| Compound | Space group | Functional | Result |
|---|---|---|---|
| ScTiSbO6 | P-31c | r²SCAN | electron density of states mass 3.8 m_e; effective density of conduction states at 300 K 1.9e+20 per cm³; distance to the next conduction band 0.07 eV; hole mass 3.5 m_e; hole density of states mass 11 m_e; effective density of valence states at 300 K 9.3e+20 per cm³ |
| FeV(PO4)2F2 | P-1 | r2SCAN+U | electron density of states mass 5.7 m_e; effective density of conduction states at 300 K 3.4e+20 per cm³; distance to the next conduction band of its spin 0.01 eV; hole mass 5.9 m_e; hole density of states mass 6.7 m_e; effective density of valence states at 300 K 4.3e+20 per cm³ |
| C16H20Gd2O20S2 | P-1 | r2SCAN+rVV10 | electron density of states mass 13 m_e; effective density of conduction states at 300 K 1.2e+21 per cm³; distance to the next conduction band of its spin 0.26 eV; distance to the conduction bottom of the other spin 0.02 eV; hole mass 5.8 m_e; hole density of states mass 5.7 m_e |
| CuLaBaSe3 | No. 62 | r2SCAN+rVV10 | electron density of states mass 0.68 m_e; effective density of conduction states at 300 K 1.4e+19 per cm³; distance to the next conduction band 0.31 eV; hole mass 1.4 m_e; hole density of states mass 1.9 m_e; effective density of valence states at 300 K 6.7e+19 per cm³ |
| CoTiLiSi | No. 216 | r²SCAN | electron density of states mass 14 m_e; effective density of conduction states at 300 K 1.3e+21 per cm³; distance to the next conduction band 0.00 eV; hole mass 1.5 m_e; hole density of states mass 6.1 m_e; effective density of valence states at 300 K 3.8e+20 per cm³ |
| RbFeTeO6 | P312 | r2SCAN+U | electron density of states mass 3.1 m_e; effective density of conduction states at 300 K 1.4e+20 per cm³; distance to the next conduction band of its spin 0.46 eV; distance to the conduction bottom of the other spin 0.43 eV; hole mass 9.7 m_e; hole density of states mass 15 m_e |
| AuSbP2O8 | No. 12 | r²SCAN | electron density of states mass 0.79 m_e; effective density of conduction states at 300 K 1.8e+19 per cm³; distance to the next conduction band 2.81 eV; hole mass 11 m_e; hole density of states mass 17 m_e; effective density of valence states at 300 K 1.7e+21 per cm³ |
| SnCuYSe3 | No. 11 | r2SCAN+rVV10 | electron density of states mass 1.2 m_e; effective density of conduction states at 300 K 3.2e+19 per cm³; distance to the next conduction band 0.00 eV; hole mass 1.6 m_e; hole density of states mass 3.6 m_e; effective density of valence states at 300 K 1.7e+20 per cm³ |
| ZnK2Rb2P2 | No. 166 | r2SCAN+rVV10 | electron density of states mass 0.30 m_e; effective density of conduction states at 300 K 4e+18 per cm³; distance to the next conduction band 1.72 eV; hole mass 2.6 m_e; hole density of states mass 5.6 m_e; effective density of valence states at 300 K 3.3e+20 per cm³ |
| CdNd6Si2S14 | No. 143 | r²SCAN | electron density of states mass 1.4 m_e; effective density of conduction states at 300 K 4.3e+19 per cm³; distance to the next conduction band 0.50 eV; hole mass 2.6 m_e; hole density of states mass 4.9 m_e; effective density of valence states at 300 K 2.7e+20 per cm³ |
| C9H12N6O5 | No. 2 | r2SCAN+rVV10 | electron density of states mass 6.6 m_e; effective density of conduction states at 300 K 4.3e+20 per cm³; distance to the next conduction band 0.01 eV; hole density of states mass 22 m_e; effective density of valence states at 300 K 2.6e+21 per cm³; distance to the next valence band 0.01 eV |
| Ga4Er2Ba6O15 | No. 13 | r²SCAN | electron density of states mass 0.48 m_e; effective density of conduction states at 300 K 8.4e+18 per cm³; distance to the next conduction band 0.17 eV; hole mass 10 m_e; hole density of states mass 8.1 m_e; effective density of valence states at 300 K 5.8e+20 per cm³ |
| AlSrON | No. 29 | r²SCAN | electron density of states mass 0.38 m_e; effective density of conduction states at 300 K 5.8e+18 per cm³; distance to the next conduction band 0.17 eV; hole mass 2.2 m_e; hole density of states mass 3.5 m_e; effective density of valence states at 300 K 1.6e+20 per cm³ |
| CrK2Te3O12 | No. 12 | r²SCAN | electron density of states mass 2.1 m_e; effective density of conduction states at 300 K 7.8e+19 per cm³; distance to the next conduction band of its spin 1.35 eV; hole mass 4.9 m_e; hole density of states mass 4.7 m_e; effective density of valence states at 300 K 2.6e+20 per cm³ |
| Cs2AgCaBr5 | Cmc21 | r2SCAN+rVV10 | electron density of states mass 0.41 m_e; effective density of conduction states at 300 K 6.5e+18 per cm³; distance to the next conduction band 0.58 eV; hole mass 2.6 m_e; hole density of states mass 3.5 m_e; effective density of valence states at 300 K 1.7e+20 per cm³ |
| Ag4TiS4 | I-42m | r²SCAN | electron density of states mass 1.5 m_e; effective density of conduction states at 300 K 4.7e+19 per cm³; distance to the next conduction band 0.42 eV; hole mass 1.3 m_e; hole density of states mass 3.5 m_e; effective density of valence states at 300 K 1.6e+20 per cm³ |
| C16H13NO5 | No. 2 | r2SCAN+rVV10 | electron density of states mass 4.8 m_e; effective density of conduction states at 300 K 2.7e+20 per cm³; distance to the next conduction band 0.05 eV; hole mass 8.5 m_e; hole density of states mass 8.3 m_e; effective density of valence states at 300 K 6e+20 per cm³ |
| ZnCaOSe | No. 186 | r²SCAN | electron density of states mass 0.23 m_e; effective density of conduction states at 300 K 2.9e+18 per cm³; distance to the next conduction band 0.76 eV; hole mass 0.84 m_e; hole density of states mass 1.7 m_e; effective density of valence states at 300 K 5.4e+19 per cm³ |
| BaTeSe3 | No. 11 | r2SCAN+rVV10 | electron density of states mass 0.43 m_e; effective density of conduction states at 300 K 7e+18 per cm³; distance to the next conduction band 0.40 eV; hole mass 0.67 m_e; hole density of states mass 1.3 m_e; effective density of valence states at 300 K 3.9e+19 per cm³ |
| URbI2Br8 | No. 2 | r2SCAN+rVV10 | electron density of states mass 4.2 m_e; effective density of conduction states at 300 K 2.2e+20 per cm³; distance to the next conduction band of its spin 0.09 eV; hole mass 8.3 m_e; hole density of states mass 11 m_e; effective density of valence states at 300 K 8.6e+20 per cm³ |
| TiAcKO4 | No. 129 | r²SCAN | electron density of states mass 2.4 m_e; effective density of conduction states at 300 K 9.2e+19 per cm³; distance to the next conduction band 0.00 eV; hole mass 7.5 m_e; hole density of states mass 16 m_e; effective density of valence states at 300 K 1.6e+21 per cm³ |
| C10H14O2 | No. 9 | r2SCAN+rVV10 | electron density of states mass 14 m_e; effective density of conduction states at 300 K 1.3e+21 per cm³; distance to the next conduction band 0.01 eV; hole mass 6.4 m_e; hole density of states mass 8.3 m_e; effective density of valence states at 300 K 5.9e+20 per cm³ |
| C9H16O4 | No. 15 | r2SCAN+rVV10 | electron density of states mass 9.5 m_e; effective density of conduction states at 300 K 7.3e+20 per cm³; distance to the next conduction band 0.00 eV; hole mass 4.4 m_e; hole density of states mass 8.2 m_e; effective density of valence states at 300 K 5.9e+20 per cm³ |
| NaIrF6 | R-3 | r²SCAN | electron density of states mass 26 m_e; effective density of conduction states at 300 K 3.4e+21 per cm³; distance to the next conduction band of its spin 0.00 eV; hole density of states mass 31 m_e; effective density of valence states at 300 K 4.3e+21 per cm³; distance to the next valence band of its spin 0.48 eV |
| Ba7EuIr2O12 | R32 | r²SCAN | electron density of states mass 9.2 m_e; effective density of conduction states at 300 K 7e+20 per cm³; distance to the next conduction band of its spin 0.01 eV; hole mass 16 m_e; hole density of states mass 8.9 m_e; effective density of valence states at 300 K 6.6e+20 per cm³ |
| SnNi3Li4O8 | No. 12 | r2SCAN+U | electron density of states mass 3.1 m_e; effective density of conduction states at 300 K 1.3e+20 per cm³; distance to the next conduction band of its spin 0.23 eV; distance to the conduction bottom of the other spin 1.57 eV; hole mass 1.6 m_e; hole density of states mass 1.4 m_e |
| InLi2SbBr6 | No. 148 | r2SCAN+rVV10 | electron density of states mass 1.6 m_e; effective density of conduction states at 300 K 5e+19 per cm³; distance to the next conduction band 0.27 eV; hole mass 0.45 m_e; hole density of states mass 0.43 m_e; effective density of valence states at 300 K 7.1e+18 per cm³ |
| HgSmCsTe3 | No. 63 | r2SCAN+rVV10 | electron density of states mass 0.31 m_e; effective density of conduction states at 300 K 4.4e+18 per cm³; distance to the next conduction band 0.43 eV; hole mass 0.44 m_e; hole density of states mass 0.66 m_e; effective density of valence states at 300 K 1.3e+19 per cm³ |
| Rb4Ag2SbP | Amm2 | r2SCAN+rVV10 | electron density of states mass 0.51 m_e; effective density of conduction states at 300 K 9e+18 per cm³; distance to the next conduction band 0.20 eV; hole mass 3.6 m_e; hole density of states mass 5.0 m_e; effective density of valence states at 300 K 2.8e+20 per cm³ |
| MgKRbH4 | No. 63 | r²SCAN | electron density of states mass 0.98 m_e; effective density of conduction states at 300 K 2.4e+19 per cm³; distance to the next conduction band 0.00 eV; hole mass 1.9 m_e; hole density of states mass 6.4 m_e; effective density of valence states at 300 K 4.1e+20 per cm³ |
| MoAl2Sr3O9 | No. 164 | r²SCAN | electron density of states mass 2.6 m_e; effective density of conduction states at 300 K 1e+20 per cm³; distance to the next conduction band 0.07 eV; hole mass 1.6 m_e; hole density of states mass 1.9 m_e; effective density of valence states at 300 K 6.5e+19 per cm³ |
| RhLaTe | No. 216 | r2SCAN+rVV10 | electron density of states mass 1.6 m_e; effective density of conduction states at 300 K 5.2e+19 per cm³; distance to the next conduction band 0.91 eV; hole mass 0.33 m_e; hole density of states mass 1.0 m_e; effective density of valence states at 300 K 2.5e+19 per cm³ |